## amorphous InGaZnO4 with a low mass density of 5.53 g cm⁻³, H atom (neighbours Zn at 1.64 Å (which has 2 O), In at 2.01 Å (4 O); nearest O at 2.74 and 2.80 Å) at an O vacancy holding one H (charge 0; as H on metal; the missing O was bonded to 1 In and 2 Zn; nearest metals Zn at 1.5 Å, Zn at 2.2 Å, In at 2.3 Å, Ga at 3.0 Å and Zn at 3.4 Å)
LAK on r2SCAN geometries results
remark: not checked against measurements; a learned potential made the glass; it may ionize in a larger cell; this form is never the stable one in HSE06
Fermi contact term of the ¹H hyperfine interaction: 125 MHz
principal value of A(¹H) with the smallest magnitude: 118 MHz
second-strongest principal hyperfine coupling to the hydrogen-1 nucleus: 120 MHz
strongest principal hyperfine coupling to the hydrogen-1 nucleus: 139 MHz

## amorphous InGaO_x (In/Ga = 3/1), H atom (neighbours Ga at 1.54 Å (which has 3 O); nearest O at 2.26 and 2.53 Å) at an O vacancy with one H 3.9 Å away (charge 0; as H on metal; the missing O was bonded to 1 In and 2 Ga; the metals nearest to the vacant site are Ga at 1.4 Å, In at 2.2 Å, In at 2.5 Å, In at 2.6 Å and In at 3.6 Å)
HSE06 on r2SCAN geometries results
remark: not checked against measurements; a learned potential made the glass; this form is never the stable one in HSE06
Fermi contact term of the ¹H hyperfine interaction: 14.5 MHz
principal value of A(¹H) with the smallest magnitude: 13.0 MHz
second-strongest principal hyperfine coupling to the hydrogen-1 nucleus: 13.9 MHz
strongest principal hyperfine coupling to the hydrogen-1 nucleus: 16.6 MHz

## amorphous GaZnO_x (Ga/Zn = 2/1), H atom (neighbours Ga at 1.69 Å (which has 2 O), Zn at 1.83 Å (4 O); nearest O at 2.58 and 2.77 Å) at an O vacancy holding one H (charge 0; as H on metal; the missing O was bonded to 2 Ga and 1 Zn; nearest metals Zn at 1.7 Å, Ga at 2.1 Å, Ga at 2.5 Å, Ga at 3.0 Å and Ga at 3.2 Å)
DFT (r2SCAN) results
remark: not checked against measurements; a learned potential made the glass; it may ionize in a larger cell; this form is never the stable one in HSE06
Fermi contact term of the ¹H hyperfine interaction: 109 MHz
principal value of A(¹H) with the smallest magnitude: 103 MHz
second-strongest principal hyperfine coupling to the hydrogen-1 nucleus: 104 MHz
strongest principal hyperfine coupling to the hydrogen-1 nucleus: 120 MHz

## amorphous In-Ga-Zn oxide (In:Ga:Zn = 3:1:1), H that isn't a hydroxyl's at an O vacancy holding one H (charge 0; with one electron trapped on metals)
DFT (r2SCAN) results
remark: not checked against measurements; a learned potential made the glass; such forms are almost never the stable ones; most sites may ionize in a larger cell; some sites aren't minima in HSE06; some sites have a separate and much higher structure than the next lower charge's
⟨a_iso(¹H)⟩ over 12 sites: 92 MHz
min a_iso(¹H) over 12 sites: 25 MHz
max. a_iso(¹H) over 12 sites: 257 MHz
site-to-site variation in the isotropic ¹H hyperfine coupling (1σ, 12 sites): 59 MHz
¹H isotropic hfc, mean over 4 sites where it bonds to 2 In: 81 MHz
¹H A_iso, averaged over the 5 sites where it is bonded to 1 In and 1 Zn: 114 MHz